Computed values

Compound	Case	Functional	Remark	Energetically favoured defect charge with the Fermi level at the VB edge of bixbyite-type In2O3 [e]	Energetically favoured charge state with the Fermi level at the CB edge of bixbyite-phase In2O3 [e]
O interstitial near the amorphous Al2O3/bixbyite In2O3(001) interface	z = 1.9 Å into a-Al2O3 (z = 0 at interface 2), bonding neighbors: q = +2, 2 Al + 1 In, and q = -2, 4 Al	TASK	one site in one model; shallow levels aren't counted; the defect moves or rebonds away from this site; its depth differs with its charge	1	-2